Computed values

formula	space group	case	experiment	method	remark	result
hexagonal Gd2O3	P-3m1	(0001) surface, 17.5 Å film	-	HSE06+D3(BJ)	-	ionisation energy 7.0 eV
K6Si2O7	P21/c	Cl_{O} center (site 3 of 4), 1/14 substitution	-	PBE+D3	doubtful: it includes the strain energy of another functional's geometry	energy of substitution 3.6 eV
ScAgGe	P31m	Ga_{Ge} center (next to 6 Ag and 3 Sc), 1/18 substitution	-	PBEsol	-	energy of substitution 0.1 eV
scheelite-type zirconium(IV) silicate	-	-	a = 4.73, c = 10.48 Å (scheelite type), density = 5.16 g/cm³ (reidite, scheelite type)	PBE	-	unit-cell edge length a 4.769 Å; length of lattice vector c 10.62 Å; D_calc 5.043 g/cm³; avg. NN distance rNN 1.746 Å; minimum interatomic distance 1.663 Å
alpha-cristobalite SiO2	P41212	(100) surface, 5.0 Å film	SiO2 (amorphous): ionisation energy = 9.4 eV	LDA	-	ionisation energy 9.0 eV
La2YLuO6	Cm	-	-	PBE	-	D_calc 7.135 g/cm³; avg. NN distance rNN 2.267 Å; unit-cell edge length a 13.59 Å; b 3.764 Å; length of lattice vector c 6.606 Å; lattice parameter β (conventional cell) 118.6 °
(11-20)-oriented CoAg surface	P-6m2	slab thickness = 4.0 Å	-	PBE	-	WF 4.2 eV
PdNiGe2	Pmm2	-	-	PBE	-	unit-cell edge length a 3.391 Å; b 3.459 Å; length of lattice vector c 5.068 Å; D_calc 8.671 g/cm³; avg. NN distance rNN 2.475 Å; minimum interatomic distance 2.460 Å
Si3GeSn2	P3m1	Ge_{Si}^0 center (next to 3 Si and 1 Sn), 24-atom supercell, referenced to the pure elements	-	r2SCAN	-	ΔEf -0.2 eV
Hf2ZrSSe5	Cm	nanosheet, 2 ML	-	r2SCAN+D3(BJ)	-	theoretical smallest direct gap 1.023 eV
ordered Al0.25In0.75P0.25As0.75	Pm	-	-	PBE	-	E_form -0.3 eV atom⁻¹
L12 Ag3Au	Pm-3m	-	-	LDA	-	electronic density of states near the Fermi level (within about 0.4 eV) 0.262 states/eV per atom; polycrystalline shear modulus in the Voigt-Reuss-Hill approximation 38.70 GPa; E_Hill 107.0 GPa; ΔE_mix vs. Fm-3m Ag and Fm-3m Au -46.65 meV per atom